DFT results

- ZnPd4Sc2Y (R-3m), (11-20) slab, slab thickness = 9.1 Å: r2SCAN+SOC (remark: doubtful: it includes the strain energy of another functional's geometry) surface energy 1.23 J/m²
- Sc6PtTe2 (P31m), neutral Sc interstitial, 27-atom cell: optB88-vdW density of states within about 0.4 eV of the Fermi level 1.027 states/eV per atom